Calculated properties

- 4H-silicon carbide [P63mc], C-O pair (C(Si)–O(i)): DFT-HSE06 (remark: C_Si–O_i can rearrange into a lower defect) association energy for C(Si)^{0} + O(i)^{0} → (C(Si)–O(i))^{0} (energy released on pairing) 1.03 eV
- ordered Hf0.5Zr0.5O2 [Pc], Ga-Y pair (Ga(Hf)–Y(Zr)), alloy in an ordered configuration: DFT-HSE06 (remark: Ga_Hf–Y_Zr(-4) can rearrange into a lower defect; some electrons of Ga_Hf–Y_Zr(-4) may be the host's own; the host may rearrange around Ga_Hf–Y_Zr(-4); some electrons of Ga_Hf(-3) may be the host's own; the host may rearrange around Ga_Hf(-3)) association energy for Fermi energy at the conduction band edge (energy released on pairing) -0.39 eV
- monoclinic HfO2 [P21/c], N on O's site next to interstitial F: DFT-HSE06 (remark: N_O–F_i can rearrange into a lower defect; F_i can rearrange into a lower defect) association energy for Fermi energy at mid-gap (energy released on pairing) -0.12 eV, association energy for Fermi energy at the conduction band edge (energy released on pairing) -0.12 eV
- diamond cubic Si [Fd-3m], P on Si's site next to interstitial Si: DFT-HSE06 (remark: P_Si–Si_i(-1) has rearranged away from the named sites) association energy for P(Si)^{+} + Si(i)^{-} + e⁻ → (P(Si)–Si(i))^{-} (energy released on pairing) 1.71 eV
- bixbyite In2O3 [Ia-3], Ga on In's site next to interstitial F: PBE0 (remark: Ga_In–F_i(+1) can rearrange into a lower defect; Ga_In–F_i(+1) is lower with its parts further apart; Ga_In–F_i can rearrange into a lower defect; F_i(+1) can rearrange into a lower defect; F_i can rearrange into a lower defect) association energy for Ga(In)^{0} + F(i)^{+} → (Ga(In)–F(i))^{+} (energy released on pairing) 0.39 eV
- β-gallium oxide, Be-Mg pair (Be(Ga)–Mg(Ga)): DFT-r2SCAN (remark: the host may rearrange around Be_Ga–Mg_Ga(+1)) association energy for Be(Ga)^{+} + Mg(Ga)^{0} → (Be(Ga)–Mg(Ga))^{+} (energy released on pairing) 0.19 eV
- corundum (alumina), La-Zn pair (La(Al)–Zn(Al)): DFT-HSE06 (remark: the host may rearrange around La_Al–Zn_Al(+2)) association energy for La(Al)^{+} + Zn(Al)^{+} → (La(Al)–Zn(Al))^{2+} (energy released on pairing) 0.49 eV
- α-quartz silica, C-Zr pair (C(O)–Zr(Si)): DFT-r2SCAN (remark: C_O–Zr_Si(+2) may not be converged) association energy for C(O)^{2+} + Zr(Si)^{0} → (C(O)–Zr(Si))^{2+} (energy released on pairing) 1.26 eV